When V2CrRu3 (Cmmm) is calculated with DFT-r2SCAN, the spontaneous magnetization is 0.53 T and the spin polarization of the density of states at the Fermi level is 67 %.
We ran DFT-r2SCAN on Sc6FeZn5 (Immm) and found that its spontaneous magnetization is 0.009 T and its spin polarization of the density of states at the Fermi level is -6 %.
We ran r2SCAN+U on AgPu2F8 (P-1) and found that its spontaneous magnetization is 0.73 T and its spin polarization of the density of states at the Fermi level is 100 %.
We ran r2SCAN+U on Li2PuMo2O10 (P-1) and found that its spontaneous magnetization is 0.10 T.
When Nb3MnFe8 (R3m) is calculated with DFT-r2SCAN, the spontaneous magnetization is 1.46 T and the spin polarization of the density of states at the Fermi level is 30 %.
We ran DFT-r2SCAN on PuSbO4(OH)2 (P-1) and found that its spontaneous magnetization is 0.32 T.
When Ni5As (C2/m) is calculated with DFT-r2SCAN, the spontaneous magnetization is 0.33 T and the spin polarization of the density of states at the Fermi level is -53 %.
We ran DFT-r2SCAN on K4SrPu3O12 (Im-3m) and found that its spontaneous magnetization is 0.22 T.
We ran DFT-r2SCAN on ZrTaMn2 (P4/mmm) and found that its spontaneous magnetization is 0.11 T and its spin polarization of the density of states at the Fermi level is -50 %.
We ran r2SCAN+rVV10 on Ag3NpCl7 (Cm) and found that its spontaneous magnetization is 0.12 T.
When CuCoMnO4 (P4122) is calculated with r2SCAN+U, the spontaneous magnetization is 0.51 T.
We ran DFT-r2SCAN on TiTa4Se8 (P63/mmc) and found that its spontaneous magnetization is 0.034 T and its spin polarization of the density of states at the Fermi level is 9 %.
When HgPuCl6 (C2/m) is calculated with r2SCAN+rVV10, the spontaneous magnetization is 0.21 T.
When NaPb2PuO6 (R3) is calculated with r2SCAN+U, the spontaneous magnetization is 0.077 T.
When TiFe6Ge (P4/mmm) is calculated with DFT-r2SCAN, the spontaneous magnetization is 1.57 T and the spin polarization of the density of states at the Fermi level is -43 %.
We ran DFT-r2SCAN on Ta3Fe8Pt (R3m) and found that its spontaneous magnetization is 1.22 T and its spin polarization of the density of states at the Fermi level is -18 %.
We ran DFT-r2SCAN on Y2NiSb (Pnma) and found that its spontaneous magnetization is 0.065 T and its spin polarization of the density of states at the Fermi level is -33 %.
We ran DFT-r2SCAN on Fe2NiB (Pnma) and found that its spontaneous magnetization is 1.55 T and its spin polarization of the density of states at the Fermi level is -36 %.
We ran DFT-r2SCAN on Cs4NaCd3F12 (Im-3m) and found that its spontaneous magnetization is 0.033 T and its spin polarization of the density of states at the Fermi level is -100 %.
When Ba4NiOs2O12 (R-3m) is calculated with r2SCAN+U, the spontaneous magnetization is 0.18 T and the spin polarization of the density of states at the Fermi level is 100 %.
When Sc3Co8In (P3m1) is calculated with DFT-r2SCAN, the spontaneous magnetization is 0.78 T and the spin polarization of the density of states at the Fermi level is -41 %.
We ran DFT-r2SCAN on NaPu(SO4)2 (I-4) and found that its spontaneous magnetization is 0.42 T.
We ran r2SCAN+rVV10 on Tl3Mn2USe6 (C2/m) and found that its spontaneous magnetization is 0.41 T.
We ran DFT-r2SCAN on K2PtNp3O12 (R-3m) and found that its spontaneous magnetization is 0.037 T.